Simulation summary

HSEsol gives a nanosheet of InSbO3 in R-3, #148 (2-layer slab) an electron affinity of 2.00 eV. PBEsol predicts that the (001) surface of K2Ag2GeS4 in Fddd (20.7 Å film) has an electron affinity of 3.11 eV. r2SCAN predicts that a (001)-oriented surface of monoclinic PbSeO4 (t_film = 10.5 Å) has an electron affinity of 3.76 eV. PBEsol gives a (11-20)-oriented surface of Hg3ZnSe2Te2 in R3m, #160 (t_film = 11.0 Å) an electron affinity of 4.53 eV. HISS gives the (100) surface of Cs2HgSnTe4 in I-42m (4.5 Å film) an electron affinity of 3.23 eV. HISS+SOC predicts that a (010)-oriented surface of IrAsTe in Pca21, #29 (t_film = 18.5 Å) has an electron affinity of 4.11 eV. EV93 predicts that a (110)-oriented surface of ordered Cd0.5Hg0.5Te in I-42d, #122 (t_film = 6.9 Å) has an electron affinity of 3.49 eV. HSE03 gives a (11-20)-oriented surface of rhombohedral NaN3 (t_film = 10.9 Å) an electron affinity of 1.07 eV.